Compound  Symmetry  System  Functional  Remark  Result
bare Si(100), with buckled dimers (p(2×2))  -  surface Si atom (bonded to 3 Si, and to Ga of the adsorbate; 0.4 Å below the adsorbate-free surface's top heavy atom) beside intact adsorbed GaCl3, coverage 0.85 per nm²  r2SCAN on r2SCAN+rVV10 geometries  partly dissociated, with a bond stretched by over 18%; at best metastable, as a reacted form is lower  initial-state Bader charge of Si (no core hole) -0.04 e; net Bader charge of the core-ionized silicon atom, core-hole charge included -1.23 e
amorphous SiO2 after drying, with 1.4 free OH/nm² and exposed, strained Si centers  -  Si atom (bonded to 3 H and N) of intact adsorbed SiH3(NiPr2), adsorption density 0.69 nm⁻²  r2SCAN on r2SCAN+rVV10 geometries  one small patch, and a learned potential made the glass; the surface is metastable, as it has a lower form; at best metastable, as a reacted form is lower  initial-state Bader charge of Si (no core hole) 2.72 e; net Bader charge of the core-ionized silicon atom, core-hole charge included 1.95 e; screening electrons gained by the adsorbate with the core hole (Bader count, which overstates charge transfer) 0.13
bare NiSi(010), in the setting Pnma, whose b is the shortest axis  -  surface Si atom (bonded to 4 Ni, and to Cl and Ti of the adsorbate; level with the adsorbate-free surface's top heavy atom; one of 2 alike) beside reacted TiCl4 (split into Cl3Ti (on Ni and Si) and Cl (on Si)), coverage 0.89 per nm²  r2SCAN on r2SCAN+rVV10 geometries  the thin slab distorts; the surface is metastable, as it has a lower form; other products may be lower  initial-state Bader charge of Si (no core hole) 0.64 e; net Bader charge of the core-ionized silicon atom, core-hole charge included -0.04 e; max–min spread in initial-state Si 2p3/2 chemical shifts among like atoms 0.22 eV
β-Si3N4  -  vacant nitrogen site (Va_{N}), q = +3, N site (3 × Si, 1.73 Å)  r2SCAN  -  mean QTAIM charge q(Si) of 3 atoms 2.4 Å from the centre of the defect 2.96 e; mean QTAIM charge q(N) of 5 atoms 2.8 Å from the centre of the defect -2.30 e; mean QTAIM charge q(N) of 6 atoms 2.9 Å from the centre of the defect -2.30 e; mean QTAIM charge q(Si) of 2 atoms 3.4 Å from the centre of the defect 3.09 e
4H-SiC  P63mc  interstitial C next to interstitial N, 4H polytype, charge +1, on the Si site with 4 C at 1.89 to 1.90 Å and the C site with 4 Si at 1.88 to 1.90 Å, atom: Si with 1 N at 1.82 Å and 3 C at 1.85 to 1.87 Å, 1.8 Å from the defect  r2SCAN  -  ground-state partial charge on silicon from Bader analysis 2.80 e; Si Bader charge variation ΔQ with respect to the perfect lattice 0.06 e
bare Ir(111)  -  Si atom (in SiH; bonded to H, and to 3 Ir of the surface) of the adsorbed product of the step SiH2Cl* → SiH2* + Cl* (earlier: SiH2Cl2 dissociates at its bond to Cl), coverage 0.98 per nm²  r2SCAN on r2SCAN+rVV10 geometries  one H had left the Si atom beforehand, which the equation doesn't show; the product may have lower forms  initial-state Bader charge of Si (no core hole) 1.93 e; net Bader charge of the core-ionized silicon atom, core-hole charge included 0.56 e; screening electrons gained by the adsorbate with the core hole (Bader count, which overstates charge transfer) 2.04
clean Si-Co-Si trilayer-terminated CoSi2(111)  -  surface Si atom (bonded to 3 Co and Si, and to N of the adsorbate; 0.1 Å above the adsorbate-free surface's top heavy atom) beside reacted SiH2(NHtBu)2 (split into C8H21N2Si (on Co and Si) and H (on Co and Si)), adsorption density 0.91 nm⁻²  r2SCAN on r2SCAN+rVV10 geometries  other products may be lower  initial-state Bader charge of Si (no core hole) 0.93 e; net Bader charge of the core-ionized silicon atom, core-hole charge included 0.07 e
β-Ga2O3  C2/m  interstitial oxygen adjacent to silicon replacing gallium (O_{i}–Si_{Ga}), charge -1, on the Ga site with 4 O at 1.84 to 1.87 Å, atom: Si with 5 O at 1.70 to 1.78 Å, part of the defect  r2SCAN  -  ground-state partial charge on silicon from Bader analysis 3.22 e